Q: What does HSE06 give for a substitutional chlorine impurity at the sulfur site (site 1 of 3) in InTi3S6 (P-3m1, no. 164) (substitution level 1/24)?
A: The density of states within about 0.4 eV of the Fermi level is 0.335 states/eV per atom.

Q: What does MN15-L give for a substitutional indium impurity at the palladium site (next to 10 Pd and 4 Te) in Pd13Te3 (Fd-3m, no. 227) (substitution level 1/26)?
A: The density of states within about 0.4 eV of the Fermi level is 0.518 states/eV per atom.

Task: estimate the MS0 result for Zr substituting for Hf (8-fold site) in Hf5In3 (P63/mcm) (1 in 20).
Answer: density of states within about 0.4 eV of the Fermi level 0.839 states/eV per atom

Q: What does r²SCAN+SOC give for a substitutional aluminum impurity at the silicon site in Rh2SrSiGe (Cmme, no. 67) (substitution level 1/6)?
A: The density of states within about 0.4 eV of the Fermi level is 0.443 states/eV per atom.

Q: What does r²SCAN+SOC give for a neutral indium antisite on the scandium site in In3Sc2 (P4/m, no. 83) (30-atom supercell)?
A: The density of states within about 0.4 eV of the Fermi level is 0.619 states/eV per atom.

Q: What does HSE06 give for HfCoIn5 (P4/mmm)?
A: The density of states within about 0.4 eV of the Fermi level is 0.356 states/eV per atom.

Q: What does r²SCAN give for TaCo2In (Fm-3m)?
A: The density of states within about 0.4 eV of the Fermi level is 0.284 states/eV per atom, the spin polarisation near the Fermi level is 47.63 % and the largest spin moment on one atom is 1.191 μB.

Task: estimate the optB86b-vdW result for Hf substituting for Sc in Sc2C (P-3m1) (1 in 18).
Answer: density of states within about 0.4 eV of the Fermi level 0.852 states/eV per atom

Task: estimate the BEEF-vdW result for AsP3 (R3m, no. 160).
Answer: density of states within about 0.4 eV of the Fermi level 0.158 states/eV per atom

Task: estimate the WC result for Al2Ga4N3As3 (R3, no. 146).
Answer: density of states within about 0.4 eV of the Fermi level 0.150 states/eV per atom

Task: estimate the r²SCAN+rVV10 result for a neutral vacant iridium site (next to 2 Co and 10 Ir) in CoIr3 (Pmmm, no. 47) (32-atom supercell).
Answer: density of states within about 0.4 eV of the Fermi level 0.994 states/eV per atom, spin polarisation near the Fermi level -13.40 %, net spin moment of the cell 17.11 μB and largest spin moment on one atom 1.992 μB

Task: estimate the r²SCAN result for Mo3NbZr2N6 (P312, no. 149).
Answer: density of states within about 0.4 eV of the Fermi level 0.381 states/eV per atom